First-principles data

When Ti-site Ni in anatase (TiO₂) (charge -1, spin 1/2, about D2d symmetry, nucleus: Ni with 6 O at 1.85 to 1.99 Å, part of the defect and with the most spin) is calculated with HSE06 hybrid DFT (remark: transition-metal guests' couplings missed their lab check; much of the isotropic part may be the PAW potential's error; the orbital term is left out, and may be large), the nickel-61 hyperfine coupling tensor eigenvalue closest to zero is -0.54 MHz, the intermediate-magnitude principal value of the ⁶¹Ni hyperfine tensor is -0.54 MHz, the largest-magnitude principal value of the ⁶¹Ni hyperfine tensor is 230 MHz and the core-polarisation contribution to a_iso(⁶¹Ni) is 93.5 MHz.
When Ni on Zr's site in monoclinic ZrO2 (P21/c) (charge +2, spin 1, about C1 symmetry, nucleus: Ni with 6 O at 1.84 to 2.00 Å, part of the defect, 1.92 Å from the atom with the most spin) is calculated with HSE06 hybrid DFT (remark: transition-metal guests' couplings missed their lab check; a lower, rearranged state exists; much of the isotropic part may be the PAW potential's error; the orbital term is left out, and may be large), the nickel-61 hyperfine coupling tensor eigenvalue closest to zero is 8.01 MHz, the intermediate-magnitude principal value of the ⁶¹Ni hyperfine tensor is 9.00 MHz, the largest-magnitude principal value of the ⁶¹Ni hyperfine tensor is 10.9 MHz and the core-polarisation contribution to a_iso(⁶¹Ni) is -2.27 MHz.